crystal & space group & system & theory & remark & result \\
\hline
SiO$_{2}$ (silicon(IV) oxide) & P1, no. 1 & (001)-plane biaxial strain: +1%, cell clamped out of plane & Vashishta (force field) & - & energy difference ΔE with respect to the unstrained lattice 0.624 meV/atom; average in-plane stress (tensile positive) 0.584 GPa \\
CdHgSeTe & P3m1, no. 156 & - & revPBE+D3(BJ) & - & bulk modulus K 45 GPa \\
Sr$_{2}$ZrTiO$_{6}$ & Fm$\bar{3}$m, no. 225 & - & PBEsol+U & - & cell volume per atom 13.0 Å3/atom \\
In$_{2}$GaAlP$_{4}$ & Cm, no. 8 & biaxial ε$_{∥}$ = -3%, (001) plane & DFT (r2SCAN) & - & maximum first-shell bond length around gallium 2.362 Å; perpendicular strain ε$_{⊥}$ along the (001) normal 2.509 % \\
NaCrO$_{2}$ (sodium chromium oxide) & C2/m, no. 12 & +3% [001] uniaxial strain, lateral dimensions fixed & DFT-PBEsol & doubtful & electron effective mass 1.54 m_0 \\
AlPS$_{4}$ (aluminium thiophosphate) & P$\bar{4}$2c, no. 112 & biaxial ε$_{∥}$ = +2%, (001) plane & PBE+D3(BJ) & - & energy difference ΔE with respect to the unstrained lattice 3.271 meV/atom; average in-plane stress (tensile positive) 1.132 GPa \\
ordered Hf$_{0.5}$Zr$_{0.5}$O$_{2}$ & Pmmn, no. 59 & under 1.5 GPa pressure & DFT-PBEsol & - & maximum first-shell bond length around hafnium 2.062 Å; ΔV/V -0.755 % \\
GaBP$_{2}$ & R3m, no. 160 & - & SevenNet-0 (machine-learned potential) & - & C44 34.09 GPa; ν$_{H}$ 0.332; Vickers hardness predicted by an empirical model 5.763 GPa; polycrystalline longitudinal sound velocity 6.330 km/s; transverse elastic wave velocity in the polycrystal 3.176 km/s; elastic Debye temperature θ$_{D}$ 424.1 K \\
SnWO$_{5}$ & I4mm, no. 107 & under 15 GPa pressure & DFT (r2SCAN) & - & cell volume per atom 16.0 Å3/atom \\
HfPtS$_{4}$ & P2/m, no. 10 & uniaxial strain ∥ [100]: +2% & PBE+D3(BJ) & - & maximum first-shell bond length around platinum 2.439 Å; ⟨ε$_{⊥}$⟩ -0.204 % \\
Al4SbP3 & P-43m & - & PBE+D3(BJ) & - & calculated VBM–CBM gap 0.52 eV \\
ZnSnN$_{2}$ (zinc tin nitride) & P3m1, no. 156 & - & DFT-PBEsol & - & bulk modulus K 141 GPa \\